First-principles data

Task: estimate the LAK ΔSCF on r2SCAN geometries result for an In atom (neighbours O at 2.10, 2.11, 2.12, 2.14 and 2.15 Å; nearest metal In at 3.09 Å) in a-InGaZnO4 (low density, 4.75 g/cc) (defect-free, melt-quenched sample 7) (remark: not checked against measurements; a learned potential made the glass).
Answer: In 3d core-level shift (CLS) from the mean In binding energy in the pristine film -0.30 eV